BaCaZnSb$_2$ (Cmc2$_1$), neutral zinc-on-calcium antisite (Zn$_\text{Ca}$), 30-atom cell, from the pure elements | DFT-PBEsol | energy of formation 2.61 eV
BaAgF$_5$ (P$\bar{1}$), (100) slab, 8.3 Å film | AM05 | ionization energy 6.49 eV
ZrTi2GeO8 (Cmm2), (010) surface, 9.9 Å film | DFT-HSE06 | surface energy per unit area 0.94 J/m^2
Ba2CaAu (P4/mmm) | DFT-PBEsol | density of states within about 0.4 eV of the Fermi energy 1.019 states/eV per atom
Ta$_2$MoCrN$_4$ (P$\bar{6}$m2), (11$\bar{2}$0) slab, 7.1 Å film | DFT-PBEsol | density of states within about 0.2 eV of the Fermi energy 0.641 states/eV per atom
Y$_3$Sc$_7$ (C2/m) | DFT-r2SCAN | shortest interatomic distance d$_{min}$ 3.320 Å
CsClF6 (R-3), (11-20) surface, 11.8 Å film | DFT (LDA) | ionization energy 8.31 eV
Ta2NbVN4 (P-6m2) | DFT-r2SCAN | lattice constant a 2.903 Å | c-axis lattice parameter 11.28 Å
MnFePd$_3$Ni$_3$ (P4mm), neutral nickel-on-manganese antisite (Ni$_\text{Mn}$), 32-atom cell | DFT-PBEsol | density of states within about 0.4 eV of the Fermi energy 0.907 states/eV per atom | spin polarization ratio near the Fermi energy -36.71 % | net spin magnetization integrated over the cell 34.93 Bohr magnetons | largest local magnetic moment (spin contribution) 3.707 Bohr magnetons
KNbO3 (P4mm), Hf substituting for Nb, 1 in 6 | AM05 (remark: doubtful: the moment doesn't fit the electron count, so bands are partly filled on this k-mesh) | net spin magnetization integrated over the cell 0.525 Bohr magnetons | largest local magnetic moment (spin contribution) 0.043 Bohr magnetons
MgPb$_7$Se$_8$ (C2/m) | optB86b-vdW (remark: doubtful: it includes the strain energy of another functional's geometry) | formation enthalpy -0.65 eV per atom
dicobalt nitride, thin film exposing the (100) face, about 8 Å thick, with Cu for the outermost Co | DFT-PBEsol | nearest-neighbor distance averaged over all atoms 1.874 Å | thickness excluding van der Waals radii 7.724 Å | distance from a substituted site to the nearest host atom in the film 1.964 Å
Li$_3$CuCl$_4$ (R3m), neutral chlorine vacancy (V$_\text{Cl}$) (site 3 of 4), 32-atom cell | DFT-r2SCAN | net spin magnetization integrated over the cell 1 Bohr magnetons | largest local magnetic moment (spin contribution) 0.040 Bohr magnetons
Ta$_2$Pt$_2$Se$_5$Te$_3$ (P3m1), neutral lithium interstitial (Li$_\text{i}$), 36-atom cell, from the pure elements | SevenNet-0 (machine-learned potential) (remark: doubtful: it includes the strain energy of another functional's geometry) | energy of formation -1.15 eV
HfSnS2Se2 (C2), As substituting for S (3-fold site), 1 in 8 | DFT-PBEsol | density of states within about 0.4 eV of the Fermi energy 0.188 states/eV per atom
Ba2PI (R-3m) | HSE12+SOC | theoretical smallest valence-to-conduction band gap at the same k-point 2.199 eV
Y$_2$ZrSb$_3$ (I4/mmm), lead on the antimony site (Pb$_\text{Sb}$) (next to 2 Y and 4 Zr), 1 in 15 | DFT (LDA) | density of states within about 0.4 eV of the Fermi energy 0.378 states/eV per atom
Mo$_2$CrRuN$_4$ (P$\bar{3}$m1), chlorine on the nitrogen site (Cl$_\text{N}$) (next to 3 Mo and 3 Ru), 1 in 16 | mBEEF | density of states within about 0.4 eV of the Fermi energy 0.535 states/eV per atom | spin polarization ratio near the Fermi energy -6.59 % | net spin magnetization integrated over the cell 10.9 Bohr magnetons | largest local magnetic moment (spin contribution) 2.703 Bohr magnetons
NaAgIn$_2$Te$_4$ (I$\bar{4}$) | DFT-HSE06 | theoretical max. energy gap near E$_F$ 1.431 eV | theoretical HOMO-LUMO energy gap ΔE$_{HL}$ 1.431 eV
ilmenite-type magnesium metagermanate (R$\bar{3}$), (10$\bar{1}$1) slab, 4.1 Å film | vdW-DF-cx | ionization energy 5.41 eV
Y$_2$RhPd (P4/mmm), neutral palladium vacancy (V$_\text{Pd}$), 32-atom cell | DFT-HSE06 | density of states within about 0.4 eV of the Fermi energy 0.483 states/eV per atom
CdCl2-type nickel(IV) oxide, atomically thin sheet, 4 layers | r2SCAN+D3(BJ) | electron affinity χ 7.09 eV
Ti3TaGa2C2 (P3m1), (11-20) surface, 6.1 Å film | DFT-PBEsol | density of states within about 0.2 eV of the Fermi energy 0.661 states/eV per atom
ZrCuGa (P$\bar{6}$m2), (11$\bar{2}$0) slab, 6.2 Å film | DFT-PBEsol | surface energy per unit area 2.01 J/m^2